1. CoCr(BO3)2 [R-3], temperature: 300: r2SCAN+U (remark: without scattering by spins) phonon thermal conductivity κph in the direction where it is highest, from the Boltzmann equation with r2SCAN+U at 300 K 49.79 W/(m·K), κl,avg (300 K, isotopically pure, BTE, r²SCAN+U) 48.09 W/(m·K), κph,a (300 K, r2SCAN+U BTE) 49.79 W/(m·K), lattice thermal conductivity along the b axis at 300 K (BTE, r2SCAN+U) 49.79 W/(m·K), κL along c at 300 K (r2SCAN+U, phonon BTE) 42.70 W/(m·K)
2. CaNpO4 [Cmmm], temperature: 300: r2SCAN+U (remark: without scattering by spins) phonon thermal conductivity κph in the direction where it is highest, from the Boltzmann equation with r2SCAN+U at 300 K 15.63 W/(m·K), κl,avg (300 K, isotopically pure, BTE, r²SCAN+U) 9.68 W/(m·K), κph,a (300 K, r2SCAN+U BTE) 5.95 W/(m·K), lattice thermal conductivity along the b axis at 300 K (BTE, r2SCAN+U) 7.40 W/(m·K), κL along c at 300 K (r2SCAN+U, phonon BTE) 15.63 W/(m·K)
3. AlWO₄ [Cmmm, orthorhombic], temperature: 300: r2SCAN+U phonon thermal conductivity κph in the direction where it is highest, from the Boltzmann equation with r2SCAN+U at 300 K 31.90 W/(m·K), κl,avg (300 K, isotopically pure, BTE, r²SCAN+U) 24.65 W/(m·K), r2SCAN+U BTE 4ph share of heat-carrying phonon scattering at T = 300 K 4.0 %, Λ50 (r2SCAN+U phonon BTE, 300 K) 59.2 nm, κph,a (300 K, r2SCAN+U BTE) 27.95 W/(m·K), lattice thermal conductivity along the b axis at 300 K (BTE, r2SCAN+U) 13.53 W/(m·K)
4. CsMnGaF₇ [C2, monoclinic], temperature: 300: r2SCAN+U (remark: without scattering by spins) phonon thermal conductivity κph in the direction where it is highest, from the Boltzmann equation with r2SCAN+U at 300 K 1.70 W/(m·K), κl,avg (300 K, isotopically pure, BTE, r²SCAN+U) 1.34 W/(m·K), κph,a (300 K, r2SCAN+U BTE) 1.65 W/(m·K), lattice thermal conductivity along the b axis at 300 K (BTE, r2SCAN+U) 0.71 W/(m·K), κL along c at 300 K (r2SCAN+U, phonon BTE) 1.70 W/(m·K)
5. CoBO3 [R-3c], temperature: 300: r2SCAN+U+rVV10 phonon thermal conductivity κph in the direction where it is highest, from the Boltzmann equation with r2SCAN+U at 300 K 78.14 W/(m·K), κl,avg (300 K, isotopically pure, BTE, r²SCAN+U) 76.65 W/(m·K), r2SCAN+U BTE 4ph share of heat-carrying phonon scattering at T = 300 K 2.0 %, Λ50 (r2SCAN+U phonon BTE, 300 K) 138.8 nm, κph,a (300 K, r2SCAN+U BTE) 78.14 W/(m·K), lattice thermal conductivity along the b axis at 300 K (BTE, r2SCAN+U) 78.14 W/(m·K)
6. Ni₂TiO₄ [Fd3̄m, cubic], temperature: 300: r2SCAN+U (remark: without scattering by spins) phonon thermal conductivity κph in the direction where it is highest, from the Boltzmann equation with r2SCAN+U at 300 K 24.29 W/(m·K), κl,avg (300 K, isotopically pure, BTE, r²SCAN+U) 24.73 W/(m·K), κph,a (300 K, r2SCAN+U BTE) 24.29 W/(m·K), lattice thermal conductivity along the b axis at 300 K (BTE, r2SCAN+U) 24.29 W/(m·K), κL along c at 300 K (r2SCAN+U, phonon BTE) 24.29 W/(m·K)
7. Gd7ScMo6O30 [R-3], temperature: 300: r2SCAN+U (remark: without scattering by spins) phonon thermal conductivity κph in the direction where it is highest, from the Boltzmann equation with r2SCAN+U at 300 K 1.54 W/(m·K), κl,avg (300 K, isotopically pure, BTE, r²SCAN+U) 1.50 W/(m·K), κph,a (300 K, r2SCAN+U BTE) 1.48 W/(m·K), lattice thermal conductivity along the b axis at 300 K (BTE, r2SCAN+U) 1.48 W/(m·K), κL along c at 300 K (r2SCAN+U, phonon BTE) 1.54 W/(m·K)
8. ZrV₃O₈ [Pc, monoclinic], temperature: 300: r2SCAN+U (remark: without scattering by spins) phonon thermal conductivity κph in the direction where it is highest, from the Boltzmann equation with r2SCAN+U at 300 K 6.05 W/(m·K), κl,avg (300 K, isotopically pure, BTE, r²SCAN+U) 5.41 W/(m·K), κph,a (300 K, r2SCAN+U BTE) 6.04 W/(m·K), lattice thermal conductivity along the b axis at 300 K (BTE, r2SCAN+U) 4.13 W/(m·K), κL along c at 300 K (r2SCAN+U, phonon BTE) 5.99 W/(m·K)
9. RaMoO4 [P21/c], temperature: 300: r2SCAN+U phonon thermal conductivity κph in the direction where it is highest, from the Boltzmann equation with r2SCAN+U at 300 K 0.65 W/(m·K), κl,avg (300 K, isotopically pure, BTE, r²SCAN+U) 0.57 W/(m·K), r2SCAN+U BTE 4ph share of heat-carrying phonon scattering at T = 300 K 23.6 %, Λ50 (r2SCAN+U phonon BTE, 300 K) 1.8 nm, κph,a (300 K, r2SCAN+U BTE) 0.46 W/(m·K), lattice thermal conductivity along the b axis at 300 K (BTE, r2SCAN+U) 0.65 W/(m·K)
10. CaAgNiReO₆ [P2₁, monoclinic], temperature: 300: r2SCAN+U (remark: without scattering by spins) phonon thermal conductivity κph in the direction where it is highest, from the Boltzmann equation with r2SCAN+U at 300 K 3.08 W/(m·K), κl,avg (300 K, isotopically pure, BTE, r²SCAN+U) 2.89 W/(m·K), κph,a (300 K, r2SCAN+U BTE) 3.08 W/(m·K), lattice thermal conductivity along the b axis at 300 K (BTE, r2SCAN+U) 2.91 W/(m·K), κL along c at 300 K (r2SCAN+U, phonon BTE) 2.66 W/(m·K)
11. CuRhO₂ [P6₃/mmc, hexagonal], temperature: 300, grain: 50: r2SCAN+U phonon thermal conductivity κph in the direction where it is highest, from the Boltzmann equation with r2SCAN+U at 300 K 75.47 W/(m·K), κl,avg (300 K, isotopically pure, BTE, r²SCAN+U) 75.89 W/(m·K), r2SCAN+U BTE 4ph share of heat-carrying phonon scattering at T = 300 K 17.1 %, Λ50 (r2SCAN+U phonon BTE, 300 K) 89.7 nm, κph,a (300 K, r2SCAN+U BTE) 75.47 W/(m·K), lattice thermal conductivity along the b axis at 300 K (BTE, r2SCAN+U) 75.47 W/(m·K)
12. Ni6PtO8 [Fm-3m], temperature: 300: r2SCAN+U (remark: without scattering by spins) phonon thermal conductivity κph in the direction where it is highest, from the Boltzmann equation with r2SCAN+U at 300 K 17.22 W/(m·K), κl,avg (300 K, isotopically pure, BTE, r²SCAN+U) 17.45 W/(m·K), κph,a (300 K, r2SCAN+U BTE) 17.22 W/(m·K), lattice thermal conductivity along the b axis at 300 K (BTE, r2SCAN+U) 17.22 W/(m·K), κL along c at 300 K (r2SCAN+U, phonon BTE) 17.22 W/(m·K)
13. PbBiMnO₄ [P2₁/c, monoclinic], temperature: 300: r2SCAN+U (remark: without scattering by spins) phonon thermal conductivity κph in the direction where it is highest, from the Boltzmann equation with r2SCAN+U at 300 K 1.61 W/(m·K), κl,avg (300 K, isotopically pure, BTE, r²SCAN+U) 1.10 W/(m·K), κph,a (300 K, r2SCAN+U BTE) 0.82 W/(m·K), lattice thermal conductivity along the b axis at 300 K (BTE, r2SCAN+U) 0.89 W/(m·K), κL along c at 300 K (r2SCAN+U, phonon BTE) 1.60 W/(m·K)
14. Ba₃Ni₂O₆ [R3̄c, rhombohedral], temperature: 300: r2SCAN+U (remark: without scattering by spins) phonon thermal conductivity κph in the direction where it is highest, from the Boltzmann equation with r2SCAN+U at 300 K 3.30 W/(m·K), κl,avg (300 K, isotopically pure, BTE, r²SCAN+U) 3.19 W/(m·K), κph,a (300 K, r2SCAN+U BTE) 3.11 W/(m·K), lattice thermal conductivity along the b axis at 300 K (BTE, r2SCAN+U) 3.11 W/(m·K), κL along c at 300 K (r2SCAN+U, phonon BTE) 3.30 W/(m·K)
15. MnInAsO₆ [P312, trigonal], temperature: 300: r2SCAN+U (remark: without scattering by spins) phonon thermal conductivity κph in the direction where it is highest, from the Boltzmann equation with r2SCAN+U at 300 K 21.89 W/(m·K), κl,avg (300 K, isotopically pure, BTE, r²SCAN+U) 20.45 W/(m·K), κph,a (300 K, r2SCAN+U BTE) 21.89 W/(m·K), lattice thermal conductivity along the b axis at 300 K (BTE, r2SCAN+U) 21.89 W/(m·K), κL along c at 300 K (r2SCAN+U, phonon BTE) 17.47 W/(m·K)
16. PbCuGe₂O₆ [P2₁/c, monoclinic], temperature: 300: r2SCAN+U (remark: without scattering by spins) phonon thermal conductivity κph in the direction where it is highest, from the Boltzmann equation with r2SCAN+U at 300 K 2.40 W/(m·K), κl,avg (300 K, isotopically pure, BTE, r²SCAN+U) 1.88 W/(m·K), κph,a (300 K, r2SCAN+U BTE) 1.42 W/(m·K), lattice thermal conductivity along the b axis at 300 K (BTE, r2SCAN+U) 1.82 W/(m·K), κL along c at 300 K (r2SCAN+U, phonon BTE) 2.29 W/(m·K)
17. V₂SiB₂O₁₀ [C2, monoclinic], temperature: 300: r2SCAN+U phonon thermal conductivity κph in the direction where it is highest, from the Boltzmann equation with r2SCAN+U at 300 K 3.73 W/(m·K), κl,avg (300 K, isotopically pure, BTE, r²SCAN+U) 3.11 W/(m·K), r2SCAN+U BTE 4ph share of heat-carrying phonon scattering at T = 300 K 39.2 %, Λ50 (r2SCAN+U phonon BTE, 300 K) 3.7 nm, κph,a (300 K, r2SCAN+U BTE) 3.43 W/(m·K), lattice thermal conductivity along the b axis at 300 K (BTE, r2SCAN+U) 2.25 W/(m·K)
18. MnVSiO₄ [Imma, orthorhombic], temperature: 300: r2SCAN+U (remark: without scattering by spins) phonon thermal conductivity κph in the direction where it is highest, from the Boltzmann equation with r2SCAN+U at 300 K 15.76 W/(m·K), κl,avg (300 K, isotopically pure, BTE, r²SCAN+U) 14.58 W/(m·K), κph,a (300 K, r2SCAN+U BTE) 15.76 W/(m·K), lattice thermal conductivity along the b axis at 300 K (BTE, r2SCAN+U) 15.04 W/(m·K), κL along c at 300 K (r2SCAN+U, phonon BTE) 12.90 W/(m·K)
19. CaThV₂O₈ [I4̄, tetragonal], temperature: 300: r2SCAN+U phonon thermal conductivity κph in the direction where it is highest, from the Boltzmann equation with r2SCAN+U at 300 K 2.69 W/(m·K), κl,avg (300 K, isotopically pure, BTE, r²SCAN+U) 2.56 W/(m·K), r2SCAN+U BTE 4ph share of heat-carrying phonon scattering at T = 300 K 2.8 %, Λ50 (r2SCAN+U phonon BTE, 300 K) 38.2 nm, κph,a (300 K, r2SCAN+U BTE) 2.69 W/(m·K), lattice thermal conductivity along the b axis at 300 K (BTE, r2SCAN+U) 2.69 W/(m·K)
20. Cu2Pd3O5 [Cccm], temperature: 300: r2SCAN+U (remark: without scattering by spins) phonon thermal conductivity κph in the direction where it is highest, from the Boltzmann equation with r2SCAN+U at 300 K 59.01 W/(m·K), κl,avg (300 K, isotopically pure, BTE, r²SCAN+U) 55.40 W/(m·K), κph,a (300 K, r2SCAN+U BTE) 59.01 W/(m·K), lattice thermal conductivity along the b axis at 300 K (BTE, r2SCAN+U) 41.34 W/(m·K), κL along c at 300 K (r2SCAN+U, phonon BTE) 55.74 W/(m·K)
21. SrCu₂O₄ [Fmmm, orthorhombic], temperature: 300: r2SCAN+U phonon thermal conductivity κph in the direction where it is highest, from the Boltzmann equation with r2SCAN+U at 300 K 30.86 W/(m·K), κl,avg (300 K, isotopically pure, BTE, r²SCAN+U) 14.14 W/(m·K), r2SCAN+U BTE 4ph share of heat-carrying phonon scattering at T = 300 K 8.2 %, Λ50 (r2SCAN+U phonon BTE, 300 K) 20.6 nm, κph,a (300 K, r2SCAN+U BTE) 30.86 W/(m·K), lattice thermal conductivity along the b axis at 300 K (BTE, r2SCAN+U) 4.89 W/(m·K)
22. CuTaO₃ [R3̄c, rhombohedral], temperature: 300: r2SCAN+U phonon thermal conductivity κph in the direction where it is highest, from the Boltzmann equation with r2SCAN+U at 300 K 6.07 W/(m·K), κl,avg (300 K, isotopically pure, BTE, r²SCAN+U) 5.44 W/(m·K), r2SCAN+U BTE 4ph share of heat-carrying phonon scattering at T = 300 K 18.2 %, Λ50 (r2SCAN+U phonon BTE, 300 K) 8.7 nm, κph,a (300 K, r2SCAN+U BTE) 5.10 W/(m·K), lattice thermal conductivity along the b axis at 300 K (BTE, r2SCAN+U) 5.10 W/(m·K)
23. CuPtO2 [Pmna], temperature: 300: r2SCAN+U (remark: without scattering by spins) phonon thermal conductivity κph in the direction where it is highest, from the Boltzmann equation with r2SCAN+U at 300 K 57.35 W/(m·K), κl,avg (300 K, isotopically pure, BTE, r²SCAN+U) 52.68 W/(m·K), κph,a (300 K, r2SCAN+U BTE) 57.35 W/(m·K), lattice thermal conductivity along the b axis at 300 K (BTE, r2SCAN+U) 41.67 W/(m·K), κL along c at 300 K (r2SCAN+U, phonon BTE) 55.36 W/(m·K)
24. MnTi₃Cl₈ [P3̄m1, trigonal], temperature: 300: r2SCAN+U+rVV10 (remark: without scattering by spins) phonon thermal conductivity κph in the direction where it is highest, from the Boltzmann equation with r2SCAN+U at 300 K 8.74 W/(m·K), κl,avg (300 K, isotopically pure, BTE, r²SCAN+U) 6.24 W/(m·K), κph,a (300 K, r2SCAN+U BTE) 8.74 W/(m·K), lattice thermal conductivity along the b axis at 300 K (BTE, r2SCAN+U) 8.74 W/(m·K), κL along c at 300 K (r2SCAN+U, phonon BTE) 0.93 W/(m·K)